Si3Ge in the P-4m2 structure with 6.25% substitution of Ge by Ga (7.5×10²⁰ cm⁻³), atomically ordered alloy, neutral dopants on a regular lattice, r2SCAN cell of the dopant-free crystal, SOC off / HSE06 on r2SCAN geometries (remark: not checked against measurements) / hole Fermi energy Ev − EF of the undoped host at equal hole density in the rigid-band approximation 0.277 eV / N(EF) of the undoped host with rigid bands at the same hole concentration 4.4e+21 per eV per cm³
amorphous HfO2 with 6.7 OH/nm², HfI4 adsorbed on a full inhibitor layer of acetic acid (bound by AcOH + OH* → C2H3O2* + H2O; 6.7 per nm²), supercell area of 1.19 nm² / transition-state theory on rev-vdW-DF2//r2SCAN+rVV10 (remark: not checked against measurements; one patch of a glass that a learned potential made; with estimated vibrations) / Ea(molecular desorption, 250 °C) in the Arrhenius rate law 1.38 eV / decadic logarithm of the molecular desorption rate constant in s⁻¹ at 150 °C 2.8 / decadic logarithm of the molecular desorption rate constant in s⁻¹ at 250 °C 5.9 / decadic logarithm of the molecular desorption rate constant in s⁻¹ at 350 °C 8.1